Computed values

## Zn(C2H4)(C2H5)···OH product complex formed by gas-phase abstraction from Zn(C2H5)2 by atomic oxygen, on the triplet surface
ωB97M-V//ωB97X-D3(BJ) results
remark: not checked against measurements
ΔH(298 K) relative to separated reactants: -202.7 kJ/mol

## amorphous oxide of In and Zn in the atomic ratio 1:2, O atom (neighbours Zn at 1.95 Å (which has 4 O), Zn at 1.98 Å (4 O), In at 2.04 Å (5 O), Zn at 2.06 Å (4 O); 3.08 Å from the defect) at an O vacancy with one H 3.9 Å away (charge -1; as H on metal; the missing O was bonded to 1 In and 3 Zn; the metals nearest to the vacant site are In at 1.7 Å, Zn at 1.8 Å, In at 2.4 Å, In at 2.5 Å and Zn at 3.2 Å)
r2SCAN results
remark: not checked against measurements; a learned potential made the glass; it may ionize in a larger cell; metals trap two of the electrons, and in HSE06 such forms are almost never as stable as charge +1; includes a lasting rearrangement of the glass; without the cell's charged background, about 0.2 eV higher per unit of positive charge; with the core hole its sign may differ
initial-state oxygen 1s core-electron binding energy minus its mean value in the film without defects: -0.27 eV
initial-state contribution to the O 1s binding energy shift, referenced to the same atom with no defect present: -0.64 eV